TASK gives a Si vacancy near the interface of SiO2 on 4H-SiC(11-20) (4H-SiC side of interface 2, depth 5.3 Å, site with 4 C neighbors) (remark: one site in one model; a metastable level in HSE06; the defect moves or rebonds away from this site; the same calculation in HSE06 missed its lab check) a +1/-1 trap level above the valence band edge of 4H-SiC of 1.30 eV. r2SCAN predicts that PtAg$_{3}$ [Pm$\bar{3}$m, No. 221] (remark: not checked against measurements) has a G/A (ballistic) across (001) of 0.701 ×10¹⁵ S/m², a G/A (ballistic) across (110) of 0.738 ×10¹⁵ S/m², a G/A (ballistic) across (111) of 0.721 ×10¹⁵ S/m² and an average Sharvin conductance per unit area over all plane orientations of 0.715 ×10¹⁵ S/m². rev-vdW-DF2 predicts that the band of the Si-H stretch of SiH bonded to three Si (2 modes per cell) at the reacting site before the step SiH2Cl2(g) → SiH2Cl* + Cl* (at two bonded surface atoms (bare Ge and bare Ge)) on H-terminated Si(110) (apart from the reaction site) (cell area 1.3 nm²) (remark: not checked against measurements) has an absolute IR intensity A per cell (E-field perpendicular to the surface) of 25 km/mol. RPBE on r²SCAN+rVV10 geometries gives a ferroelectric o-phase (Pca21) Hf$_{0.5}$Zr$_{0.5}$O$_{2}$ (001) layer between two grounded Mo (110) contacts (8 cation planes thick, ordered alloy, bcc Mo strained to fit the film, abrupt single-domain model, polarization counted from cubic fluorite, with 1 O removed for each outermost cation at its top interface, polarized away from the top interface) (remark: not checked against measurements) an electron barrier shift ΔΦ$_{e}$ at the upper interface (nonstoichiometric minus stoichiometric) of -0.22 eV. rev-vdW-DF2 gives Ru(PF$_{3}$)$_{4}$ adsorbate on Ru/Si-terminated RuSi(110) in the CsCl structure a d$_{min}$(Ru–Si), adsorbate Ru to surface Si of 2.52 Å, a shortest bond from adsorbate Ru to surface Ru of 2.96 Å, a d$_{min}$(P–Ru), adsorbate P to surface Ru of 2.52 Å, a longest Ru–P bond in the adsorbed species of 2.42 Å and a longest F–P bond in the adsorbed species of 1.64 Å. r²SCAN+rVV10 predicts that free-standing pristine h-BN monolayer with one Ga adatom (in its adsorbed configuration) (remark: this method missed its lab check) has a distance from the sheet's mid-plane of 2.74 Å. PBE0-D3(BJ) gives gaseous AlMe2(OMe) an electric dipole moment of 0.92 D, a HOMO level of -7.52 eV, a calculated E$_{LUMO}$ − E$_{HOMO}$ of 7.09 eV, a zero point energy of 296.3 kJ mol⁻¹, a standard entropy S° at 298 K of 391 J/(mol K) and a harmonic wavenumber of the most intense infrared absorption of 1227 1/cm. PBEsol predicts that the band of the bend of OH bonded to Si (mixed with the Si-O stretch of OH bonded to Si; motion of the slab's own bonds; the lower in wavenumber of 2 such; one mode per cell) at the reacting site before the step O-H* + SiH2I2 → O-SiH2I* + HI on amorphous SiO$_{2}$ with a surface OH density of 4.1 nm⁻² (cell area 1.5 nm²) (remark: not checked against measurements; one small patch, and a learned potential made the glass; less sure, as it couples to atoms that were held; rough, from few k-points) has an IR intensity per cell summed over both in-plane directions of 380 km/mol. harmonic transition-state theory on r²SCAN+rVV10//rev-vdW-DF2 predicts that the reaction NH* → H* + N* on Rh(111) precovered with 13.9 F per nm² (1.01 nm² cell) (remark: the same calculation in rev-vdW-DF2 missed its lab check on clean surfaces' barriers; an adsorbed atom has sunk below the surface; the slab's lower magnetic state isn't used) has a log10 of the reverse reaction rate per site in s⁻¹ at unit coverages and 300 °C of 6.1. B2GP-PLYP-D3(BJ)//ωB97X-D3(BJ) predicts that dissociative electron capture by gaseous RuOCl to give RuCl + O⁻ (remark: not checked against measurements; a ground state's spin is unsure) has a thermochemical threshold E$_{th}$(0 K) of 3.50 eV. ωB97M-V//ωB97X-D3(BJ) predicts that the gas-phase dissociative ionization e⁻ + SbCl5 → SbCl4⁺ + Cl + 2 e⁻ (remark: not checked against measurements) has a thermochemical threshold E$_{th}$(0 K) of 10.59 eV. LDA gives SrTiO$_{3}$ (perovskite, 8 f.u. cell, 7 Ca in place of Sr) (one quasi-random atomic arrangement, vanishing stress tensor, symmetry Pm, pseudo-cubic axes a, b, c from shortest to longest) (remark: the same calculation in r2SCAN+rVV10 missed its lab check; functionals disagree on how polar it is; the cell is polar, so this may be a frozen ferroelectric's response; omits the quantum motion that keeps real SrTiO3 non-polar) a soft-mode frequency along the a axis of 87 1/cm, a soft-mode frequency (E ∥ b) of 87 1/cm, a soft-mode wavenumber along c of 109 1/cm, a relative weight of the soft mode in the phonon part of the permittivity (E ∥ a) of 0.15, a relative weight of the soft mode in the phonon part of the permittivity (E ∥ b) of 0.46 and a soft-mode dielectric strength normalised to the sum over all polar phonons (E ∥ c) of 0.13. r2SCAN gives a Zn atom (bonded to 4 O; 2.07 Å from the defect) at an O vacancy (charge +2; the missing O was bonded to 3 In and 1 Zn; nearest metals Zn at 2.1 Å, In at 2.4 Å, In at 2.6 Å, In at 2.7 Å and Zn at 2.8 Å) in amorphous In-Zn mixed oxide with a molar In-to-Zn ratio of 1:1 (remark: not checked against measurements; a learned potential made the glass; without the cell's charged background, about 0.2 eV higher per unit of positive charge; with the core hole its sign may differ) a Zn 1s BE shift (initial state only) vs. mean Zn BE of the defect-free film of 0.07 eV and an initial-state Zn 1s core-level binding energy shift relative to the same atom in the defect-free structure of 0.28 eV. TASK predicts that O-deficient site (V_O) with added H close to the a-HfO$_{2}$/a-InGaZnO$_{4}$ interface (within non-crystalline InGaZnO$_{4}$, 1.0 Å from interface no. 1) (remark: one site in one model; shallow levels aren't counted; the passivant doesn't stay bonded at the defect; includes a wider rearrangement of the stack; its depth differs with its charge) has a stable charge state at the a-InGaZnO$_{4}$ VBM of 3 e and a q(E$_{F}$ = E$_{CBM}$), a-InGaZnO$_{4}$ of 1 e. HSE06 gives Si on Zr's site in monoclinic ZrO2 [P21/c] (net spin 1 μB at charge +1 and 0 μB at charge 0, in a metastable form at charge 0) (remark: it has rearranged away from the named sites; from an extrapolated curve; such values missed their lab check) a relaxation energy in charge state +1, from the equilibrium geometry of charge state 0 of 1.30 eV and a S$_{HR}$ in charge state +1, from the geometry of charge state 0 of 34. transition-state theory on optB88-vdW//r²SCAN+rVV10 predicts that MoO2Cl2 adsorbed on a full inhibitor layer of ethanol (bound by EtOH + OH* → C2H5O* + H2O; 4.1 per nm²), less one molecule per cell, on a-TiO$_{2}$ (4.1 OH/nm²) (1.46 nm² supercell) (remark: not checked against measurements; one patch of a glass that a learned potential made; with estimated vibrations) has an Arrhenius activation energy E$_{a}$,des for desorption of the intact molecule, T = 400 °C of 1.39 eV, a log10 of the molecular desorption rate constant in s⁻¹ at 250 °C of 4.5, a log10 of the molecular desorption rate constant in s⁻¹ at 400 °C of 7.5 and a log10 of the molecular desorption rate constant in s⁻¹ at 550 °C of 9.4. harmonic transition-state theory on rev-vdW-DF2 predicts that the reaction Al(N(CH3)2)2* → Al(N(CH3)2)* + N(CH3)2* on Al-terminated γ-TiAl(110) (remark: this method missed its lab check on barriers) has a lg(k$_{fwd}$/s⁻¹) at 200 °C of 2.4, a lg(k$_{fwd}$/s⁻¹) at 300 °C of 4.5, a lg(k$_{fwd}$/s⁻¹) at 400 °C of 6.0 and a log10 of the reverse reaction rate per site in s⁻¹ at unit coverages and 300 °C of 9.8. r²SCAN with HSE06 band edges predicts that a P-for-Mg substitution (P$_{\mathrm{Mg}}$) in MgO [Fm$\bar{3}$m, No. 225] (remark: a further charge may be stable) has a maximum stable charge state of 3 e and a lowest stable charge state q of 1 e. HSE06 on r²SCAN geometries predicts that an O atom (bonded to 1 In and 2 Ga; 2.53 Å from the defect) at an O vacancy holding one H (charge +1; as H on metal; the missing O was bonded to 1 In, 1 Ga and 1 Zn; nearest metals Ga at 2.0 Å, In at 2.1 Å, Zn at 2.7 Å, In at 3.1 Å and Ga at 3.4 Å) in amorphous InGaZnO4 (cooled at 270 K/ps) (remark: such values missed their lab check; a learned potential made the glass; the sign means little, as η is near 1) has a C_Q (e²qQ/h) of ¹⁷O of 5.54 MHz. HSE06 gives an O vacancy near the interface of amorphous Al2O3 on amorphous In3GaZn2O8 (0.4 Å into the amorphous Al2O3 from interface 2, total charge +1, reaction: H in the O vacancy → the vacancy + H on a nearby anion) (remark: one path at one site in one model; not checked against measurements) a barrier for the forward reaction of 1.65 eV. HSE06 on r²SCAN geometries gives an H atom (of a hydroxyl; nearest O at 0.970 and 1.93 Å; its O has In at 2.23 Å (which has 6 O), In at 2.28 Å (6 O), In at 2.38 Å (6 O), In at 2.58 Å (6 O)) at interstitial H (charge +1; as a hydroxyl; nearest metals In at 2.5 Å, In at 2.5 Å, In at 2.6 Å, In at 2.7 Å and In at 2.8 Å) in amorphous In$_{2}$O$_{3}$ (remark: such values missed their lab check, which had only other elements; a learned potential made the glass) a ²H C_Q of 0.277 MHz and an electric-field-gradient (EFG) asymmetry η of 0.02. RPBE ΔSCF on r²SCAN+rVV10 geometries gives a Mo atom (in MoO2; bonded to 2 O, and to 3 Co of the surface) of the adsorbed product of the step MoO2Cl* → MoO2* + Cl* (earlier: MoO2Cl2 dissociates at its bond to Cl) on bare Co(0001) (coverage 1.19 per nm²) (remark: its lab check passed, but had no case like this; its calibration, in a metal, may not carry over; the product may have lower forms; less sure for a transition metal in a compound) a binding energy of the Mo 3d5/2 photoemission line (zero at the Fermi level, calibrated using one measured line) of 228.43 eV. PBE0-D3(BJ)/SMD//B3LYP-D4 predicts that the aqueous oxidation of the Ge-Sn bond of Ge(OH)3-SnH3 (a cluster model of GeSn) by peracetic acid (3 further explicit waters, etchant at 1 mol/L, multistep oxidation) (remark: this method missed its lab check; the change with temperature is unreliable; B3LYP-D4 and ωB97M-V disagree, so the saddle may be misplaced) has a log10 of the per-bond transition state theory rate in s⁻¹ at 80 °C in 1 M etchant of -3.1. PBEsol on r²SCAN+rVV10 geometries gives a ferroelectric o-phase (Pca21) Hf$_{0.5}$Zr$_{0.5}$O$_{2}$ (001) layer between two grounded Pt (110) contacts (monodomain ordered-alloy ferroelectric 8 cation layers thick, fcc Pt constrained to its in-plane lattice, abrupt interfaces, polarization with respect to Fm-3m fluorite) (remark: the same calculation in r2SCAN+rVV10 missed its lab check; the electrode is strained by up to 5.7%; an electrode reconstructed; includes any change in the interface's bonding) a Φ$_{n}$(P away from electrode) − Φ$_{n}$(P toward electrode) of -0.46 eV. r²SCAN with semicore states gives an O atom (bonded to 2 In and 2 Ga at 1.87 to 2.25 Å) in amorphous In-Ga mixed oxide with a molar In-to-Ga ratio of 1:5 (quenched, defect-free, sample ID 2) (remark: such values missed their lab check; a learned potential made the glass) a C_Q (e²qQ/h) of ¹⁷O of -3.38 MHz. r²SCAN with semicore states predicts that the 24 Zn atoms in amorphous In-Ga-Zn-O (In:Ga:Zn = 3:1:2) (quenched, defect-free, sample ID 2) (remark: such values missed their lab check; a learned potential made the glass) has an average absolute nuclear quadrupole coupling constant C_Q of ⁶⁷Zn across all sites of 20.2 MHz, a ⟨abs(C_Q)⟩ of ⁶⁷Zn over the 20 sites with 4 Zn–O bonds each of 20.0 MHz and a ⟨abs(C_Q)⟩ of ⁶⁷Zn over the 4 sites with 5 Zn–O bonds each of 21.2 MHz. r2SCAN predicts that an H that isn't a hydroxyl's at interstitial H (charge 0; with a neutral H atom or a hole on O) in amorphous In-Ga-Zn-O (In:Ga:Zn = 1:3:2) (remark: a learned potential made the glass; such forms are almost never the stable ones; most sites ionize in HSE06) has a ⟨a$_{iso}$(¹H)⟩ over 9 sites of 896 MHz, a minimum isotropic ¹H hyperfine coupling constant over 9 sites of 255 MHz, a highest ¹H isotropic hyperfine coupling A$_{iso}$ among 9 sites of 1226 MHz and a ¹H isotropic hyperfine coupling (A$_{iso}$) scatter (1σ, N = 9 sites) of 289 MHz. r2SCAN predicts that TaN [P-6m2] (remark: not checked against measurements) has a bulk ballistic conductance per unit area along [11$\bar{2}$0] at 300 K of 0.0358 ×10¹⁵ S/m². r²SCAN-D4//ωB97X-D3(BJ) gives the gas-phase dissociative electron attachment e⁻ + WOCl4(PMe3) → WOCl4⁻ + PMe3 (remark: not checked against measurements) a thermochemical threshold E$_{th}$(0 K) of -2.33 eV. r2SCAN predicts that a free-standing 1.09 nm thick (110) film of Ir [Fm-3m] (8 atomic layers, with 9.5 Cl atoms/nm² adsorbed in an ordered layer on the top face, 300 K, current along [1-10]) (remark: not checked against measurements; magnetic here, unlike the bulk, perhaps spuriously; functionals differ widely on its moments; the adsorbed atoms are so close that they probably repel and overlap) has a conductance per unit width in the ballistic limit of 19.3 G₀/nm, a ballistic conductance per unit area of 1.37 ×10¹⁵ S/m², a ballistic G/A as a fraction of the bulk value of 0.683, a σ/σ$_{bulk}$ (same constant τ) of 0.498 and a G↑/(G↑ + G↓) in the ballistic limit (↑ = majority spin) of 55 %. CCSD(T)//ωB97X-D3(BJ) predicts that the electron-induced heterolytic cleavage LuOCl → LuCl⁺ + O⁻ in the gas phase (remark: not checked against measurements) has a thermochemical threshold E$_{th}$(0 K) of 11.18 eV. PBE0-D3(BJ)//ωB97X-D3(BJ) gives dissociative electron capture by gaseous WF$_{4}$Cl$_{2}$ to give WF$_{3}$Cl$_{2}$ + F⁻ (remark: not checked against measurements) a thermochemical threshold E$_{th}$(0 K) of 1.09 eV.